DFT results

Calculations on Ru2CoPtNi2 (P4mm) with LDA yield an elastic modulus C13 of 231.9 GPa, an elastic modulus C33 of 402.9 GPa, an elastic modulus C44 of 182.2 GPa, a maximum site-projected spin moment of 0.727 Bohr magnetons, an E_MCA (positive: easy axis, negative: easy plane) of 0.007 meV per atom and a magnetocrystalline anisotropy constant K (K > 0 for an easy axis) of 0.096 MJ/m³.
With PBEsol, we obtain for lead metatantalate (P-31m) an elastic modulus C13 of 59.43 GPa, an elastic modulus C33 of 98.38 GPa, an elastic modulus C44 of 38.53 GPa, a polycrystalline Poisson's ratio ν (Hill average) of 0.310, a polycrystalline longitudinal elastic wave velocity v_l of 4.393 km/s and a v_t (polycrystal) of 2.305 km/s.
Calculations on Ca3MgC4N8 (R-3m) with r2SCAN yield an elastic modulus C13 of 56.90 GPa, an elastic modulus C33 of 243.4 GPa, an elastic modulus C44 of 6.34 GPa and a polycrystalline Poisson's ratio ν (Hill average) of 0.376.
With vdW-DF2, we obtain for ZrCdAl2 (P4/mmm) (on the lattice of ZrGaAl2) an elastic modulus C13 of 60.03 GPa, an elastic modulus C33 of 185.5 GPa, an elastic modulus C44 of 59.40 GPa, a polycrystalline Poisson's ratio ν (Hill average) of 0.256, a polycrystalline longitudinal elastic wave velocity v_l of 5.881 km/s and a v_t (polycrystal) of 3.366 km/s.
With PBEsol, we obtain for CdTi2Mo (P4/mmm) an elastic modulus C13 of 95.12 GPa, an elastic modulus C33 of 153.5 GPa, an elastic modulus C44 of 30.62 GPa, a polycrystalline Poisson's ratio ν (Hill average) of 0.355, a polycrystalline longitudinal elastic wave velocity v_l of 4.974 km/s and a v_t (polycrystal) of 2.356 km/s.
Calculations on LaSb2O4Cl (P4/mmm) with PBEsol yield an elastic modulus C13 of 35.06 GPa, an elastic modulus C33 of 100.8 GPa, an elastic modulus C44 of 13.68 GPa and a polycrystalline Poisson's ratio ν (Hill average) of 0.314.
With vdW-DF-C09, we obtain for tantalum(IV) selenide (R3m) (at 6 GPa) an elastic modulus C13 of 42.08 GPa, an elastic modulus C33 of 156.8 GPa, an elastic modulus C44 of 32.48 GPa and a polycrystalline Poisson's ratio ν (Hill average) of 0.278.
Calculations on Mg4S2SeTe (P-4m2) with r2SCAN yield an elastic modulus C13 of 44.44 GPa, an elastic modulus C33 of 60.39 GPa, an elastic modulus C44 of 25.35 GPa, a polycrystalline Poisson's ratio ν (Hill average) of 0.343, a polycrystalline longitudinal elastic wave velocity v_l of 5.053 km/s and a v_t (polycrystal) of 2.471 km/s.
With vdW-DF3-opt1, we obtain for TeAsI (P3m1) an elastic modulus C13 of 14.20 GPa, an elastic modulus C33 of 32.04 GPa, an elastic modulus C44 of 14.06 GPa and a polycrystalline Poisson's ratio ν (Hill average) of 0.242.
With PBEsol, we obtain for TiNi2Pd (P4/mmm) an elastic modulus C13 of 165.0 GPa, an elastic modulus C33 of 303.3 GPa, an elastic modulus C44 of 136.3 GPa, a polycrystalline Poisson's ratio ν (Hill average) of 0.288, a polycrystalline longitudinal elastic wave velocity v_l of 6.190 km/s and a v_t (polycrystal) of 3.375 km/s.
Calculations on CaBeSbH (P3m1) with PBEsol yield an elastic modulus C13 of 24.81 GPa, an elastic modulus C33 of 82.27 GPa, an elastic modulus C44 of 40.32 GPa, a polycrystalline Poisson's ratio ν (Hill average) of 0.194, a polycrystalline longitudinal elastic wave velocity v_l of 5.169 km/s and a v_t (polycrystal) of 3.184 km/s.
Calculations on plutonium hexaboride (P4/mmm) with PBEsol yield an elastic modulus C13 of 18.07 GPa, an elastic modulus C33 of 491.2 GPa, an elastic modulus C44 of 54.44 GPa, a polycrystalline Poisson's ratio ν (Hill average) of 0.259, a polycrystalline longitudinal elastic wave velocity v_l of 6.406 km/s and a v_t (polycrystal) of 3.652 km/s.
With r2SCAN, we obtain for Ag2CoAl3 (P4/mmm) an elastic modulus C13 of 118.9 GPa, an elastic modulus C33 of 129.8 GPa, an elastic modulus C44 of 79.58 GPa, a maximum site-projected spin moment of 0.974 Bohr magnetons, a polycrystalline Poisson's ratio ν (Hill average) of 0.341 and a polycrystalline longitudinal elastic wave velocity v_l of 5.252 km/s.
Calculations on CaLaSe2 (P4/mmm) with PBEsol yield an elastic modulus C13 of 17.62 GPa, an elastic modulus C33 of 159.7 GPa, an elastic modulus C44 of 22.31 GPa, a polycrystalline Poisson's ratio ν (Hill average) of 0.266, a polycrystalline longitudinal elastic wave velocity v_l of 4.643 km/s and a v_t (polycrystal) of 2.622 km/s.
With rVV10, we obtain for Mn4Pd3Ni (I4/mmm) an elastic modulus C13 of 132.2 GPa, an elastic modulus C33 of 158.1 GPa, an elastic modulus C44 of 82.93 GPa, a maximum site-projected spin moment of 3.879 Bohr magnetons, an E_MCA (positive: easy axis, negative: easy plane) of -0.040 meV per atom and a magnetocrystalline anisotropy constant K (K > 0 for an easy axis) of -0.434 MJ/m³.
With PBEsol, we obtain for SrMnAgP (P4/nmm) an elastic modulus C13 of 36.49 GPa, an elastic modulus C33 of 96.71 GPa, an elastic modulus C44 of 11.92 GPa, a maximum site-projected spin moment of 1.504 Bohr magnetons, a polycrystalline Poisson's ratio ν (Hill average) of 0.330 and a polycrystalline longitudinal elastic wave velocity v_l of 4.266 km/s.
With r2SCAN, we obtain for CsLiHgTe2 (I-4m2) an elastic modulus C13 of 12.16 GPa, an elastic modulus C33 of 28.54 GPa, an elastic modulus C44 of 10.41 GPa, a polycrystalline Poisson's ratio ν (Hill average) of 0.258, a polycrystalline longitudinal elastic wave velocity v_l of 2.458 km/s and a v_t (polycrystal) of 1.404 km/s.
Calculations on Mg2Be4Se3Te3 (P3m1) with PBEsol yield an elastic modulus C13 of 30.95 GPa, an elastic modulus C33 of 123.5 GPa, an elastic modulus C44 of 17.87 GPa, a polycrystalline Poisson's ratio ν (Hill average) of 0.300, a polycrystalline longitudinal elastic wave velocity v_l of 4.567 km/s and a v_t (polycrystal) of 2.440 km/s.
With r2SCAN, we obtain for Rb2InH5 (P4/mmm) an elastic modulus C13 of 10.01 GPa, an elastic modulus C33 of 53.55 GPa, an elastic modulus C44 of 13.22 GPa, a polycrystalline Poisson's ratio ν (Hill average) of 0.224, a polycrystalline longitudinal elastic wave velocity v_l of 3.275 km/s and a v_t (polycrystal) of 1.954 km/s.
Calculations on SrLa2HfO6 (R-3) with r2SCAN yield an elastic modulus C13 of 42.32 GPa, an elastic modulus C33 of 151.7 GPa, an elastic modulus C44 of 45.03 GPa, a polycrystalline Poisson's ratio ν (Hill average) of 0.277, a polycrystalline longitudinal elastic wave velocity v_l of 5.091 km/s and a v_t (polycrystal) of 2.826 km/s.
With rVV10, we obtain for Ir2PtCu (P4/mmm) an elastic modulus C13 of 202.6 GPa, an elastic modulus C33 of 278.9 GPa, an elastic modulus C44 of 140.7 GPa, a polycrystalline Poisson's ratio ν (Hill average) of 0.315, a polycrystalline longitudinal elastic wave velocity v_l of 4.540 km/s and a v_t (polycrystal) of 2.359 km/s.
Calculations on TiFeGa (I4mm) (on the lattice of VFeGa) with HSE06 yield an elastic modulus C13 of 202.8 GPa, an elastic modulus C33 of 295.3 GPa, an elastic modulus C44 of 96.12 GPa, a polycrystalline Poisson's ratio ν (Hill average) of 0.323, a polycrystalline longitudinal elastic wave velocity v_l of 6.917 km/s and a v_t (polycrystal) of 3.535 km/s.
Calculations on Mn2Ni3Ge (P63/mmc) with r2SCAN yield an elastic modulus C13 of 97.93 GPa, an elastic modulus C33 of 320.0 GPa, an elastic modulus C44 of 54.97 GPa, a maximum site-projected spin moment of 4.017 Bohr magnetons, a polycrystalline Poisson's ratio ν (Hill average) of 0.292 and a polycrystalline longitudinal elastic wave velocity v_l of 5.730 km/s.
With PBEsol, we obtain for Mn2Ru4SiGe (P4/mmm) (on the lattice of Mn2Co4SiGe) an elastic modulus C13 of 401.0 GPa, an elastic modulus C33 of 667.5 GPa, an elastic modulus C44 of 262.1 GPa, a maximum site-projected spin moment of 2.719 Bohr magnetons, a polycrystalline Poisson's ratio ν (Hill average) of 0.320 and a polycrystalline longitudinal elastic wave velocity v_l of 8.082 km/s.